Simulation summary

Within DFT (LDA), Ge4 Mg1 O12 Zn3 (C2) (remark: doubtful) is found to have a hole conductivity effective mass (directional harmonic mean) of 2.362 m0.

Within vdW-DF-cx, In1 Na5 Se4 (P21/m) is found to have a hole conductivity effective mass (directional harmonic mean) of 0.509 m0.

Li2 Na1 S3 (Amm2) was studied in DFT-PBE (remark: doubtful: the gap is so narrow that the bands may be inverted), where its hole conductivity effective mass (directional harmonic mean) equals 0.792 m0.

Within DFT (LDA), a two-dimensional structure of Hf1 O3 Sn1 (R-3) (1L) is found to have a hole conductivity effective mass (directional harmonic mean) of 1.536 m0.

Within DFT (LDA), InGaAlAs3 (Imm2) is found to have a hole conductivity effective mass (directional harmonic mean) of 0.065 m0.

Within vdW-DF-cx, Ge1 Sb2 Se1 Te3 (R3m) is found to have a hole conductivity effective mass (directional harmonic mean) of 0.264 m0.

Within DFT-r2SCAN, Pb10 S8 Se1 Te1 (P-1) (remark: doubtful) is found to have a hole conductivity effective mass (directional harmonic mean) of 0.164 m0.

Ag1 Au2 C6 N6 Rb3 (P-1) was studied in revPBE, where its hole conductivity effective mass (directional harmonic mean) equals 2.886 m0 and its mixing enthalpy with respect to R-3 RbAuC2N2 and R-3 RbAgC2N2 equals -0.553 meV per atom.

Within DFT-r2SCAN, Al5Sb2As3 (Cm) is found to have a hole conductivity effective mass (directional harmonic mean) of 0.327 m0.

Al1 Ga1 Lu2 O6 (C2/m) was studied in DFT-r2SCAN, where its hole conductivity effective mass (directional harmonic mean) equals 2.586 m0.

tetradymite Bi2Te2S was studied in LDA (VWN) (remark: doubtful: the gap is so narrow that the bands may be inverted), where its hole conductivity effective mass (directional harmonic mean) equals 0.138 m0.

Ga1 Lu1 O3 (C2/m) was studied in DFT-PBEsol (remark: doubtful), where its hole conductivity effective mass (directional harmonic mean) equals 1.152 m0.

A two-dimensional structure of B1 P1 (P63/mmc) (4L) was studied in DFT-PBE (remark: doubtful: the gap is so narrow that the bands may be inverted), where its hole conductivity effective mass (directional harmonic mean) equals 0.167 m0.

ordered ZnS0.8Se0.2 (Imm2) was studied in DFT-PBE, where its hole conductivity effective mass (directional harmonic mean) equals 0.400 m0.

Bi3 Sb1 Se1 Te5 (Cm) was studied in GLLB-SC, where its hole conductivity effective mass (directional harmonic mean) equals 0.167 m0.

Within DFT-r2SCAN, a two-dimensional structure of ordered Sn0.5Ge0.5S (Pmc21) (4L) is found to have a hole conductivity effective mass (directional harmonic mean) of 0.404 m0.